Calculated properties

Compound & Space group & Case & Functional & Cell volume per atom [Å^3/atom] \\
\hline
trigonal Ti$_{2}$CO & P-3m1 & - & SevenNet-0 (machine-learned potential) & 10.2 \\
tetragonal MgLaPd$_{2}$Ga & I-4m2 & - & PBEsol & 19.9 \\
monoclinic N$_{4}$S$_{5}$ & P2$_{1}$ & - & r²SCAN+D3(BJ)-ATM & 19.7 \\
hexagonal YAuGa & P6$_{3}$/mmc & - & r2SCAN & 20.8 \\
BeZn3S4 & R3m & +0.8% uniaxial strain along [1-100] & r2SCAN & 18.4 \\
orthorhombic GaBiO$_{4}$ & Cmmm & - & SevenNet-l3i5 (machine-learned potential) & 12.4 \\
triclinic Bi$_{2}$Sb$_{4}$O$_{8}$S & P-1 & - & LDA & 17.1 \\
TaV2Ru3Co3Pt3 & P-1 & - & PBEsol & 13.0 \\
PdAu4Sn & C2/m & +1.5% biaxial strain in the (010) plane & PBEsol & 17.5 \\
monoclinic YScSe$_{2}$O$_{6}$F$_{2}$ & Pm & - & SevenNet-0 (machine-learned potential) & 16.0 \\
tetragonal CaAg$_{2}$SiS$_{4}$ & I-42m & - & PBEsol & 22.2 \\
tetragonal AgInAt$_{4}$ & I-4 & - & r²SCAN+SOC & 46.3 \\
monoclinic HSbS$_{2}$ & C2/m & +1.6% biaxial strain in the (010) plane & HSE06+D3(BJ) & 20.2 \\
monoclinic CVMo & P2/m & - & HSE06 & 11.4 \\
rhombohedral GeAs$_{2}$S$_{4}$ & R-3m & - & LDA & 18.9 \\
trigonal NiCu$_{3}$Ag$_{2}$ & P-3m1 & +2% uniaxial strain along [0001] & r²SCAN+SOC & 13.5 \\